Crystal	Symmetry	Case	Functional	Remark	Result
HfAu2Al	P63/mmc	(10-10) surface, 3.8 Å film	PBEsol	-	surface energy 1.93 J/m^2
RbLuPo2	R-3m	-	PBEsol	doubtful: it relaxed to a cell whose proportions differ from the given one's by over 8%	VRH shear modulus G 16.21 GPa; Hill Young's modulus EH 40.55 GPa; Voigt-Reuss-Hill Poisson ratio ν_VRH 0.251; isotropic aggregate VP 2.546 km/s; speed of sound (shear waves, polycrystal) 1.468 km/s; θD from elastic constants 145.0 K